transition-state theory on ωB97M-V predicts that the gas-phase reaction CoHI → Co + HI (remark: not checked against measurements; spin-orbit coupling is treated only roughly) has a log10 k∞ (s⁻¹) at 200 °C of -10.5, a log10 k∞ (s⁻¹) at 300 °C of -6.3 and a log10 k∞ (s⁻¹) at 400 °C of -3.3.

transition-state theory on ωB97M-V//PBE0-D3(BJ) gives the gas-phase reaction Lu(OiPr)3 → Lu(OH)(OiPr)2 + propene (remark: not checked against measurements) a log10 k∞ (s⁻¹) at 200 °C of -18.0, a log10 k∞ (s⁻¹) at 300 °C of -12.6 and a log10 k∞ (s⁻¹) at 400 °C of -8.9.

transition-state theory on ωB97M-V//PBE0-D3(BJ) gives the gas-phase reaction La(iBu)3 → LaH(iBu)2 + Me2C=CH2 (remark: not checked against measurements; the saddle lies below the separated products) a log10 k∞ (s⁻¹) at 200 °C of 5.8, a log10 k∞ (s⁻¹) at 300 °C of 7.2 and a log10 k∞ (s⁻¹) at 400 °C of 8.2.

transition-state theory on ωB97M(2)//PBE0-D3(BJ) gives the gas-phase reaction Sn(NEt2)2 → SnH(NEt2) + EtN=CHMe (remark: not checked against measurements) a log10 k∞ (s⁻¹) at 200 °C of -0.8, a log10 k∞ (s⁻¹) at 300 °C of 1.7 and a log10 k∞ (s⁻¹) at 400 °C of 3.4.

transition-state theory on CCSD(T)//PBE0-D3(BJ) gives the gas-phase reaction InMe2(OiPr) → InMe2(OH) + propene (remark: not checked against measurements) a log10 k∞ (s⁻¹) at 200 °C of -14.6, a log10 k∞ (s⁻¹) at 300 °C of -9.6 and a log10 k∞ (s⁻¹) at 400 °C of -6.1.

transition-state theory on r²SCAN-D4//PBE0-D3(BJ) gives the gas-phase reaction SnH3Me → SnH2 + CH4 (remark: not checked against measurements) a log10 k∞ (s⁻¹) at 200 °C of -9.6, a log10 k∞ (s⁻¹) at 300 °C of -5.5 and a log10 k∞ (s⁻¹) at 400 °C of -2.6.

transition-state theory on PBE0-D3(BJ) gives the gas-phase reaction Cd(NEtMe)2 → Cd(NHMe)(NEtMe) + C2H4 (remark: not checked against measurements; a lower saddle may have been missed) a log10 k∞ (s⁻¹) at 200 °C of -13.4, a log10 k∞ (s⁻¹) at 300 °C of -8.7 and a log10 k∞ (s⁻¹) at 400 °C of -5.4.

transition-state theory on CCSD(T)//PBE0-D3(BJ) predicts that the gas-phase reaction SnCl3(OEt) → SnCl3(OH) + C2H4 (remark: not checked against measurements) has a log10 k∞ (s⁻¹) at 200 °C of -13.0, a log10 k∞ (s⁻¹) at 300 °C of -8.2 and a log10 k∞ (s⁻¹) at 400 °C of -4.8.

transition-state theory on PBE0-D3(BJ) gives the gas-phase reaction Hf(nPr)4 → HfH(nPr)3 + propene (remark: not checked against measurements; the saddle lies below the separated products) a log10 k∞ (s⁻¹) at 200 °C of -0.7, a log10 k∞ (s⁻¹) at 300 °C of 1.7 and a log10 k∞ (s⁻¹) at 400 °C of 3.4.

transition-state theory on ωB97M(2)//PBE0-D3(BJ) gives the gas-phase reaction Nb(OMe)5 → NbH(OMe)4 + HCHO (remark: not checked against measurements; the saddle lies below the separated products) a log10 k∞ (s⁻¹) at 200 °C of -8.3, a log10 k∞ (s⁻¹) at 300 °C of -4.5 and a log10 k∞ (s⁻¹) at 400 °C of -1.8.

transition-state theory on ωB97M-V//PBE0-D3(BJ) gives the gas-phase reaction PH2Me → PH + CH4 (remark: not checked against measurements; the program warned about an electronic state; the products need a change of spin) a log10 k∞ (s⁻¹) at 200 °C of -14.6, a log10 k∞ (s⁻¹) at 300 °C of -9.6 and a log10 k∞ (s⁻¹) at 400 °C of -6.1.

transition-state theory on ωB97M(2)//PBE0-D3(BJ) gives the gas-phase reaction ZnMeEt → ZnHMe + C2H4 (remark: not checked against measurements) a log10 k∞ (s⁻¹) at 200 °C of -8.8, a log10 k∞ (s⁻¹) at 300 °C of -5.0 and a log10 k∞ (s⁻¹) at 400 °C of -2.3.

transition-state theory on ωB97M(2)//PBE0-D3(BJ) gives the gas-phase reaction PH2(OEt) → PH2(OH) + C2H4 (remark: not checked against measurements) a log10 k∞ (s⁻¹) at 200 °C of -15.8, a log10 k∞ (s⁻¹) at 300 °C of -10.6 and a log10 k∞ (s⁻¹) at 400 °C of -7.0.

transition-state theory on ωB97M-V//PBE0-D3(BJ) gives the gas-phase reaction P(OMe)3 → PH(OMe)2 + HCHO (remark: not checked against measurements) a log10 k∞ (s⁻¹) at 200 °C of -17.6, a log10 k∞ (s⁻¹) at 300 °C of -12.3 and a log10 k∞ (s⁻¹) at 400 °C of -8.5.

transition-state theory on ωB97M(2)//PBE0-D3(BJ) predicts that the gas-phase reaction Si(NiPr2)(OMe)3 → Si(NHiPr)(OMe)3 + propene (remark: not checked against measurements) has a log10 k∞ (s⁻¹) at 200 °C of -19.6, a log10 k∞ (s⁻¹) at 300 °C of -13.8 and a log10 k∞ (s⁻¹) at 400 °C of -9.8.

transition-state theory on ωB97M(2)//PBE0-D3(BJ) predicts that the gas-phase reaction SnMe3(OMe) → SnHMe3 + HCHO (remark: not checked against measurements) has a log10 k∞ (s⁻¹) at 200 °C of -11.9, a log10 k∞ (s⁻¹) at 300 °C of -7.5 and a log10 k∞ (s⁻¹) at 400 °C of -4.5.

transition-state theory on PBE0-D3(BJ) gives the gas-phase reaction Hf(NMe2)3(OEt) → HfH(NMe2)3 + MeCHO (remark: not checked against measurements; the saddle lies below the separated products; a lower saddle may have been missed) a log10 k∞ (s⁻¹) at 200 °C of -11.4, a log10 k∞ (s⁻¹) at 300 °C of -7.2 and a log10 k∞ (s⁻¹) at 400 °C of -4.2.

transition-state theory on r²SCAN-D4//PBE0-D3(BJ) gives the gas-phase reaction GeH3(OMe) → GeH4 + HCHO (remark: not checked against measurements; a structure keeps a stray imaginary mode) a log10 k∞ (s⁻¹) at 200 °C of -16.7, a log10 k∞ (s⁻¹) at 300 °C of -11.5 and a log10 k∞ (s⁻¹) at 400 °C of -7.9.

transition-state theory on r²SCAN-D4//PBE0-D3(BJ) gives the gas-phase reaction Te(OiPr)2 → TeH(OiPr) + Me2CO (remark: not checked against measurements) a log10 k∞ (s⁻¹) at 200 °C of -4.5, a log10 k∞ (s⁻¹) at 300 °C of -1.3 and a log10 k∞ (s⁻¹) at 400 °C of 0.9.

transition-state theory on r²SCAN-D4//PBE0-D3(BJ) predicts that the gas-phase reaction SnMe3(NHEt) → SnMe3(NH2) + C2H4 (remark: not checked against measurements) has a log10 k∞ (s⁻¹) at 200 °C of -13.8, a log10 k∞ (s⁻¹) at 300 °C of -9.1 and a log10 k∞ (s⁻¹) at 400 °C of -5.8.

transition-state theory on PBE0-D3(BJ) predicts that the gas-phase reaction Sc(NHMe)3 → ScH(NHMe)2 + HN=CH2 (remark: not checked against measurements; the saddle lies below the separated products) has a log10 k∞ (s⁻¹) at 200 °C of -6.4, a log10 k∞ (s⁻¹) at 300 °C of -2.1 and a log10 k∞ (s⁻¹) at 400 °C of 1.0.

transition-state theory on ωB97M-V//PBE0-D3(BJ) gives the gas-phase reaction Cu(NMe2) → CuH + MeN=CH2 (remark: not checked against measurements) a log10 k∞ (s⁻¹) at 200 °C of -1.8, a log10 k∞ (s⁻¹) at 300 °C of 0.9 and a log10 k∞ (s⁻¹) at 400 °C of 2.8.

transition-state theory on ωB97M-V//PBE0-D3(BJ) gives the gas-phase reaction SbH2(vinyl) → SbH + C2H4 (remark: not checked against measurements; the products need a change of spin) a log10 k∞ (s⁻¹) at 200 °C of -3.6, a log10 k∞ (s⁻¹) at 300 °C of -0.6 and a log10 k∞ (s⁻¹) at 400 °C of 1.4.

transition-state theory on ωB97M(2)//PBE0-D3(BJ) predicts that the gas-phase reaction GeH3(NHMe) → GeH2 + MeNH2 (remark: not checked against measurements) has a log10 k∞ (s⁻¹) at 200 °C of -12.7, a log10 k∞ (s⁻¹) at 300 °C of -8.2 and a log10 k∞ (s⁻¹) at 400 °C of -5.0.

transition-state theory on CCSD(T)//PBE0-D3(BJ) gives the gas-phase reaction ZrCl3(OiPr) → ZrCl3(OH) + propene (remark: not checked against measurements) a log10 k∞ (s⁻¹) at 200 °C of -12.2, a log10 k∞ (s⁻¹) at 300 °C of -7.7 and a log10 k∞ (s⁻¹) at 400 °C of -4.5.

transition-state theory on ωB97M-V//PBE0-D3(BJ) predicts that the gas-phase reaction ZnMe(NEt2) → ZnMe(NHEt) + C2H4 (remark: not checked against measurements) has a log10 k∞ (s⁻¹) at 200 °C of -16.1, a log10 k∞ (s⁻¹) at 300 °C of -10.9 and a log10 k∞ (s⁻¹) at 400 °C of -7.2.

transition-state theory on ωB97M(2)//PBE0-D3(BJ) predicts that the gas-phase reaction Ge(OiPr)2 → Ge(OH)(OiPr) + propene (remark: not checked against measurements) has a log10 k∞ (s⁻¹) at 200 °C of -14.7, a log10 k∞ (s⁻¹) at 300 °C of -9.7 and a log10 k∞ (s⁻¹) at 400 °C of -6.2.

transition-state theory on PBE0-D3(BJ) predicts that the gas-phase reaction SiMe3(StBu) → SiMe3(SH) + Me2C=CH2 (remark: not checked against measurements) has a log10 k∞ (s⁻¹) at 200 °C of -9.9, a log10 k∞ (s⁻¹) at 300 °C of -5.7 and a log10 k∞ (s⁻¹) at 400 °C of -2.8.

transition-state theory on r²SCAN-D4//PBE0-D3(BJ) predicts that the gas-phase reaction Cd(OMe)2 → CdH(OMe) + HCHO (remark: not checked against measurements) has a log10 k∞ (s⁻¹) at 200 °C of -2.5, a log10 k∞ (s⁻¹) at 300 °C of 0.2 and a log10 k∞ (s⁻¹) at 400 °C of 2.1.

transition-state theory on PBE0-D3(BJ) predicts that the gas-phase reaction WO2HF → WO2 + HF (remark: not checked against measurements; the saddle lies below the separated products) has a log10 k∞ (s⁻¹) at 200 °C of -24.1, a log10 k∞ (s⁻¹) at 300 °C of -17.0 and a log10 k∞ (s⁻¹) at 400 °C of -11.9.

transition-state theory on ωB97M(2)//PBE0-D3(BJ) predicts that the gas-phase reaction W(NMe2)6 → WH(NMe2)5 + MeN=CH2 (remark: not checked against measurements) has a log10 k∞ (s⁻¹) at 200 °C of -15.3, a log10 k∞ (s⁻¹) at 300 °C of -10.1 and a log10 k∞ (s⁻¹) at 400 °C of -6.5.

transition-state theory on ωB97M-V//PBE0-D3(BJ) gives the gas-phase reaction V(tBu)4 → VH(tBu)3 + Me2C=CH2 (remark: not checked against measurements) a log10 k∞ (s⁻¹) at 200 °C of -2.5, a log10 k∞ (s⁻¹) at 300 °C of 0.1 and a log10 k∞ (s⁻¹) at 400 °C of 1.9.